Q: What does MS2 give for NiAs-type niobium monosulfide (+1% equibiaxial strain in (0001))?
A: The DOS near E_F (about ±0.2 eV) is 0.636 states/eV per atom, the average Fermi velocity is 5.659 10⁵ m/s, the E_strained − E_unstrained is 2.047 meV atom⁻¹ and the mean in-plane stress σ_∥ (positive = tensile) is 2.736 GPa.

Q: What does DFT-r2SCAN give for MoReS₄ (P-6m2, hexagonal)?
A: The DOS near E_F (about ±0.2 eV) is 0.597 states/eV per atom.

Task: estimate the SCAN result for WP (P-6m2).
Answer: DOS near E_F (about ±0.2 eV) 0.350 states/eV per atom and average Fermi velocity 7.250 10⁵ m/s

Q: What does rev-vdW-DF2 give for marcasite-type nickel diarsenide (under biaxial strain of +2.4% in the (001) plane, other dimensions fixed)?
A: The DOS near E_F (about ±0.2 eV) is 0.441 states/eV per atom, the E_strained − E_unstrained is 15.38 meV atom⁻¹ and the mean in-plane stress σ_∥ (positive = tensile) is 5.652 GPa.

Task: estimate the DFT-r2SCAN result for CNb₂Sn MAX phase (P6₃/mmc, hexagonal).
Answer: DOS near E_F (about ±0.2 eV) 0.402 states/eV per atom

Task: estimate the TPSS result for BaMg₂Pb₂ (P4/nmm, tetragonal) (-0.75% equibiaxial strain in (001)).
Answer: DOS near E_F (about ±0.2 eV) 0.217 states/eV per atom

Q: What does revPBE give for SSeTe₂Zr₂ (P3m1, trigonal)?
A: The DOS near E_F (about ±0.2 eV) is 0.208 states/eV per atom.

Q: What does WC give for Nb₂N (diniobium nitride) (P-3m1, trigonal)?
A: The DOS near E_F (about ±0.2 eV) is 0.393 states/eV per atom and the average Fermi velocity is 6.089 10⁵ m/s.

Q: What does LAK give for Cl₆NbTi (Fm-3m, cubic)?
A: The DOS near E_F (about ±0.2 eV) is 0.730 states/eV per atom.

Q: What does DFT-PBEsol give for TaWCrN3 (P3m1)?
A: The DOS near E_F (about ±0.2 eV) is 0.591 states/eV per atom, the spin polarization near the Fermi level is 3.61 % and the maximum site-projected spin moment is 0.112 μ_B.

Task: estimate the DFT-PBE result for Ge2S3Se (P3m1) (at 1 GPa).
Answer: DOS near E_F (about ±0.2 eV) 0.145 states/eV per atom

Q: What does RPBE give for CrP₈Ta (C2, monoclinic)?
A: The DOS near E_F (about ±0.2 eV) is 0.255 states/eV per atom.

Q: What does DFT-PBEsol give for Al₃LaMg₂ (P6/mmm, hexagonal)?
A: The DOS near E_F (about ±0.2 eV) is 0.462 states/eV per atom, the isotropic shear modulus μ (Hill approximation) is 40.30 GPa, the E_Hill is 98.68 GPa, the C11 is 109.0 GPa, the C12 is 34.40 GPa and the C13 is 30.11 GPa.

Task: estimate the DFT-PBE result for Hf₂NTe (Pmm2, orthorhombic).
Answer: DOS near E_F (about ±0.2 eV) 0.481 states/eV per atom and average Fermi velocity 3.661 10⁵ m/s

Task: estimate the DFT-PBEsol result for rock-salt tin arsenide (+1.2% shear, axes [110] and [001]) (remark: doubtful).
Answer: DOS near E_F (about ±0.2 eV) 0.332 states/eV per atom

Q: What does DFT-PBEsol give for BiSbSe₃ (R3m, rhombohedral) (at 8 gigapascals)?
A: The DOS near E_F (about ±0.2 eV) is 0.240 states/eV per atom.

Task: estimate the DFT-PBE result for Pt2SiGe (Pmc21).
Answer: DOS near E_F (about ±0.2 eV) 0.233 states/eV per atom

Q: What does GFN1-xTB (tight binding) give for Ge₆SiSn (Cm, monoclinic) (+1.5% equibiaxial strain in (001))?
A: The DOS near E_F (about ±0.2 eV) is 0.066 states/eV per atom, the E_strained − E_unstrained is 3.572 meV atom⁻¹ and the mean in-plane stress σ_∥ (positive = tensile) is 1.492 GPa.

Q: What does DFT-PBEsol give for Ba₂CaReS₆ (I4/m, tetragonal) (under uniaxial strain of -2% in the [001] direction)?
A: The DOS near E_F (about ±0.2 eV) is 0.482 states/eV per atom, the E_strained − E_unstrained is 2.394 meV atom⁻¹ and the uniaxial tensile stress (negative in compression) is -1.636 GPa.

Q: What does DFT-PBEsol give for GaInNSb (R3m, rhombohedral) (+1.6% equibiaxial strain in (10-10))?
A: The DOS near E_F (about ±0.2 eV) is 0.247 states/eV per atom and the mean in-plane stress σ_∥ (positive = tensile) is 1.521 GPa.

Task: estimate the DFT-r2SCAN result for Al₃MoNiPt (Amm2, orthorhombic) (under uniaxial strain of +1.2% in the [100] direction).
Answer: DOS near E_F (about ±0.2 eV) 0.486 states/eV per atom, E_strained − E_unstrained 0.665 meV atom⁻¹ and uniaxial tensile stress (negative in compression) 1.622 GPa

Task: estimate the DFT-PBE result for Ge₂SiSn (R3m, rhombohedral) (+0.8% equibiaxial strain in (0001)).
Answer: DOS near E_F (about ±0.2 eV) 0.057 states/eV per atom, E_strained − E_unstrained 1.178 meV atom⁻¹ and mean in-plane stress σ_∥ (positive = tensile) 1.015 GPa

Task: estimate the DFT-PBEsol result for Cu₅Pt (Cmmm, orthorhombic).
Answer: DOS near E_F (about ±0.2 eV) 0.317 states/eV per atom

Task: estimate the DFT-r2SCAN result for NbSSe (P63mc).
Answer: DOS near E_F (about ±0.2 eV) 0.880 states/eV per atom